{"formula": "Pt2Cu3Ag3", "sg": "R-3m", "case": "1 + 1 superlattice", "xc": "EAM (force field)", "VRH shear modulus G [GPa]": 50.12, "Hill Young's modulus E_H [GPa]": 134.3, "Poisson's ratio ν_H in the Hill approximation": 0.340, "longitudinal wave speed c_L in a polycrystal [km s⁻¹]": 3.980, "transverse wave speed c_T in a polycrystalline solid [km s⁻¹]": 1.959, "Debye characteristic temperature from elastic data [K]": 269.3}
{"formula": "rock-salt HgTe", "measured": "HgTe (F-43m): density = 8.17 g/cm³", "xc": "r2SCAN", "ρ_calc [g/cm3]": 9.616, "mean nearest-neighbour distance [Å]": 3.049, "lattice constant a [Å]": 6.097, "average distance between Hg and its 6 nearest neighbours [Å]": 3.049}
{"formula": "NiPtAu2Ag4", "sg": "Pc", "case": "2 + 2 superlattice", "xc": "r2SCAN", "mean density of states in a window of roughly ±0.4 eV centred on E_F [states/eV per atom]": 0.452, "spin polarisation in the vicinity of the Fermi level [%]": -30.67, "largest on-site spin moment [μ_B]": 0.801}
{"formula": "AuSn4Sb", "sg": "R-3m", "xc": "LDA", "mean density of states in a window of roughly ±0.4 eV centred on E_F [states/eV per atom]": 0.453}